Computed values

## TaTiSiGe (Pmm2, no. 25), neutral Ti antisite on the Ta site, 32-atom supercell
DFT-PBEsol results
electronic density of states near the Fermi level (within about 0.4 eV): 0.532 states/eV per atom

## Al$_6$ZnPd (Pmmm, no. 47), Au atom occupying a Pd lattice site, doped with 16.7% gold
DFT-PBEsol results
electronic density of states near the Fermi level (within about 0.4 eV): 0.351 states/eV per atom

## CsCl-type AlIr, neutral missing Al atom, 32-atom supercell
DFT-PBEsol results
remark: doubtful
electronic density of states near the Fermi level (within about 0.4 eV): 0.136 states/eV per atom

## Mo$_2$TaC$_3$ (P-6m2, no. 187)
AM05 results
electronic density of states near the Fermi level (within about 0.4 eV): 0.382 states/eV per atom

## Co4Al3Fe (Im-3m)
DFT-PBE results
electronic density of states near the Fermi level (within about 0.4 eV): 0.474 states/eV per atom
spin polarization near E$_F$: 30.13 %
largest local magnetic moment (spin contribution): 2.665 μB

## LuAgMgB$_6$ (Amm2, no. 38)
revPBE results
electronic density of states near the Fermi level (within about 0.4 eV): 0.261 states/eV per atom

## FePdSn4 (I422)
DFT-PBE results
electronic density of states near the Fermi level (within about 0.4 eV): 0.577 states/eV per atom
spin polarization near E$_F$: -24.93 %
largest local magnetic moment (spin contribution): 1.470 μB

## Mo$_7$WN$_8$ (Pmm2, no. 25), neutral missing Mo atom (site 5 of 5), 32-atom supercell
r2SCAN+rVV10 results
electronic density of states near the Fermi level (within about 0.4 eV): 0.367 states/eV per atom

## Ti$_2$Zr$_2$CN$_3$ (R3m, no. 160)
DFT-r2SCAN results
electronic density of states near the Fermi level (within about 0.4 eV): 0.331 states/eV per atom

## AlWN$_2$ (P3m1, no. 156)
DFT-r2SCAN results
electronic density of states near the Fermi level (within about 0.4 eV): 0.540 states/eV per atom

## Ga$_4$Na (I4/mmm, no. 139), W atom occupying a Na lattice site, 1 of 5 replaced
DFT-PBE results
electronic density of states near the Fermi level (within about 0.4 eV): 0.322 states/eV per atom

## CsW2O6 (Fd-3m)
DFT-PBEsol results
electronic density of states near the Fermi level (within about 0.4 eV): 0.503 states/eV per atom

## NiAs-type ScTe, +1% biaxial strain in the (0001) plane
DFT-r2SCAN results
electronic density of states near the Fermi level (within about 0.4 eV): 0.683 states/eV per atom

## SbAs$_7$ (Pm, no. 6)
DFT-PBE results
remark: doubtful
electronic density of states near the Fermi level (within about 0.4 eV): 0.136 states/eV per atom

## PtSeTe (P3m1, no. 156), neutral missing Se atom, 27-atom supercell
DFT-PBE results
electronic density of states near the Fermi level (within about 0.4 eV): 0.364 states/eV per atom

## La4BiSb (I4mm), neutral Bi vacancy, 30-atom cell
PBE+D3(BJ) results
electronic density of states near the Fermi level (within about 0.4 eV): 1.204 states/eV per atom

## Hf2Ti2VN5 (I4mm), C substituting for N (next to 4 Hf and 2 Ti), 20% C
DFT-PBE results
electronic density of states near the Fermi level (within about 0.4 eV): 0.482 states/eV per atom
spin polarization near E$_F$: 22.79 %

## VCrO2Br2, sheet
PBE+rVV10L+U results
remark: doubtful: the run may have ended in a false, metastable or unconverged electronic or spin state
electronic density of states near the Fermi level (within about 0.4 eV): 0.352 states/eV per atom
spin polarization near E$_F$: 100 %

## Si7C (P-43m), neutral C-on-Si antisite (next to 4 Si), 32-atom cell
GFN1-xTB (tight binding) results
electronic density of states near the Fermi level (within about 0.4 eV): 0.167 states/eV per atom

## fluorite-type CoSi2 (Fm-3m)
DFT-PBEsol results
electronic density of states near the Fermi level (within about 0.4 eV): 0.351 states/eV per atom

## PdAu (R-3m), neutral Au vacancy, under +0.8% of biaxial strain in the (0001) plane ({111} on the underlying cubic axes), 32-atom cell
DFT-r2SCAN results
electronic density of states near the Fermi level (within about 0.4 eV): 0.631 states/eV per atom

## CuAg$_2$IrCo$_8$ (Pm, no. 6)
DFT-PBEsol results
electronic density of states near the Fermi level (within about 0.4 eV): 1.012 states/eV per atom
spin polarization near E$_F$: -48.12 %
largest local magnetic moment (spin contribution): 1.759 μB
ΔH$_{mix}$ relative to Co$_9$Ag$_2$Cu (Pm) and Ir$_9$Ag$_2$Cu (Pm): 1.718 meV atom⁻¹

## A15 AlMo$_3$ (Pm-3n, no. 223), Ag atom occupying an Al lattice site, 1 of 8 replaced
MS2 results
electronic density of states near the Fermi level (within about 0.4 eV): 0.463 states/eV per atom

## MoWB$_4$ (R3m, no. 160), neutral W antisite on the Mo site, 24-atom supercell
PW91 results
electronic density of states near the Fermi level (within about 0.4 eV): 0.274 states/eV per atom

## rock-salt AlAs (Fm-3m)
DFT (LDA) results
electronic density of states near the Fermi level (within about 0.4 eV): 0.375 states/eV per atom

## FeCoNi2B4 (Pm), Mn substituting for Fe, 1 in 4
RPBE results
electronic density of states near the Fermi level (within about 0.4 eV): 0.411 states/eV per atom

## Nb$_2$Ti$_3$N$_5$ (C2/m, no. 12), O atom occupying a N lattice site (site 3 of 3), 1 of 15 replaced
DFT-r2SCAN results
electronic density of states near the Fermi level (within about 0.4 eV): 0.407 states/eV per atom

## Ni4Al2BiSb (Pm, No. 6)
DFT-r2SCAN results
electronic density of states near the Fermi level (within about 0.4 eV): 0.389 states/eV per atom

## ScThAs$_2$ (P4/mmm, no. 123)
SCAN results
remark: doubtful
electronic density of states near the Fermi level (within about 0.4 eV): 0.453 states/eV per atom

## Nb$_4$As$_3$P (Cm, no. 8)
DFT-r2SCAN results
electronic density of states near the Fermi level (within about 0.4 eV): 0.241 states/eV per atom

## MoTi$_2$HfN$_4$ (P3m1, no. 156)
optB88-vdW results
electronic density of states near the Fermi level (within about 0.4 eV): 0.534 states/eV per atom

## Al$_4$Ni$_3$Pt (P4/mmm, no. 123), Ag atom occupying a Ni lattice site (site 2 of 2), doped with 16.7% silver
DFT-PBE results
electronic density of states near the Fermi level (within about 0.4 eV): 0.375 states/eV per atom